DFT results

Cr3Si-type Nb₃Sb by PET-OMAD-S (machine-learned potential) -> Voigt–Reuss–Hill shear modulus 82.95 GPa, Young's modulus E in the Hill approximation 213.3 GPa, single-crystal elastic constant C11 301.2 GPa, single-crystal elastic constant C12 98.17 GPa, single-crystal elastic constant C44 72.45 GPa, ν_H 0.286
CoAl2 [P-62m] by PET-OMat-S (machine-learned potential) -> Voigt–Reuss–Hill shear modulus 65.46 GPa, Young's modulus E in the Hill approximation 169.2 GPa, single-crystal elastic constant C11 242.2 GPa, single-crystal elastic constant C12 110.8 GPa, single-crystal elastic constant C13 84.32 GPa, single-crystal elastic constant C33 192.9 GPa
Sc₄N₃ [I4/mmm] by SevenNet-0 (machine-learned potential) -> Voigt–Reuss–Hill shear modulus 81.99 GPa, Young's modulus E in the Hill approximation 210.6 GPa, single-crystal elastic constant C11 288.6 GPa, single-crystal elastic constant C12 109.4 GPa, single-crystal elastic constant C13 97.48 GPa, single-crystal elastic constant C33 278.2 GPa
KInRuH₆ [P312] by PBEsol -> Voigt–Reuss–Hill shear modulus 11.39 GPa, Young's modulus E in the Hill approximation 31.20 GPa, single-crystal elastic constant C11 102.7 GPa, single-crystal elastic constant C12 53.74 GPa, single-crystal elastic constant C13 10.74 GPa